DFT results

magnesium substituting for aluminum at the 180-degree domain wall on (21-30) in wurtzite AlN, kinked IDB*, kink spacing 2½ cells, migrating by kink motion, charge state -1, one defect per 82 Å² of wall / r2SCAN+rVV10 / shortest Mg bond length at the most stable site at the domain wall 1.99 Å / Bader charge on Mg at the lowest-energy domain-wall site 1.69 e / distance from Mg to its nearest bonded neighbor in the preferred domain 2.02 Å / Bader partial charge of the magnesium atom in its preferred domain 1.69 e
magnesium substituting for gallium at the 180-degree domain wall on (21-30) in wurtzite GaN, kinked IDB*, kink spacing 2½ cells, migrating by kink motion, charge state -1, one defect per 87 Å² of wall / r2SCAN+rVV10 / shortest Mg bond length at the most stable site at the domain wall 2.01 Å / Bader charge on Mg at the lowest-energy domain-wall site 1.70 e / distance from Mg to its nearest bonded neighbor in the preferred domain 2.03 Å / Bader partial charge of the magnesium atom in its preferred domain 1.69 e
magnesium–hafnium pair on the aluminum sublattice at the 180-degree (10-10) domain wall in wurtzite-type AlN, {10-10} inversion domain boundary, IDB* structure, charge state q = 0, defect at (0.333, 0.667, 0) and (-0.333, 0.333, -0.5) in fractions of the nonpolar parent cell, defect coverage one per 93 Å² / r2SCAN+rVV10 / shortest Mg bond length at the most stable site at the domain wall 2.01 Å / Bader charge on Mg at the lowest-energy domain-wall site 1.69 e / shortest Hf bond length at the most stable site at the domain wall 2.00 Å / Bader charge on Hf at the lowest-energy domain-wall site 2.33 e / distance from Mg to its nearest bonded neighbor in the preferred domain 2.01 Å / Bader partial charge of the magnesium atom in its preferred domain 1.69 e
Mg-for-Ti substitution complexed with V_O at a tetragonal BaTiO3 180° DW (wall plane (100)), with a and b clamped to SrTiO3, charge 0, defect at (0.5, 0.5, 0.5) and (0.5, 0.5, 0) of the non-polar parent's cell, one defect per 65 Å² of wall / r2SCAN+rVV10 / shortest Mg bond length at the most stable site at the domain wall 1.98 Å / Bader charge on Mg at the lowest-energy domain-wall site 1.74 e / distance from Mg to its nearest bonded neighbor in the preferred domain 1.98 Å / Bader partial charge of the magnesium atom in its preferred domain 1.74 e
Mg_Ti defect at a head-to-tail 90° (101) domain wall in tetragonal PbTiO3, net defect charge -2, site x = 0.5, y = 0.5, z = 0.5 in the nonpolar parent's cell, 89 Å² of domain boundary per defect / r2SCAN+rVV10 / shortest Mg bond length at the most stable site at the domain wall 2.02 Å / Bader charge on Mg at the lowest-energy domain-wall site 1.76 e / distance from Mg to its nearest bonded neighbor in the preferred domain 2.00 Å / Bader partial charge of the magnesium atom in its preferred domain 1.76 e